Computed values

Within PET-MAD-S 1.6 (machine-learned potential), Ta2Al (space group I4/mcm) is found to have an enthalpy of formation of -0.22 eV atom⁻¹. In experiments on Ta2Al (P42/mnm), the formation enthalpy is -34.2 kJ/mol (298 K, Knudsen effusion mass spectrometry).

Hf3S2Se2Te2 (space group C2) was studied in rev-vdW-DF2, where its enthalpy of formation equals -1.28 eV atom⁻¹.

Au3Zn (space group P-6m2) was studied in r2SCAN, where its enthalpy of formation equals -0.09 eV atom⁻¹.

In3PSb2 (space group Cm) was studied in PBEsol, where its enthalpy of formation equals -0.08 eV atom⁻¹.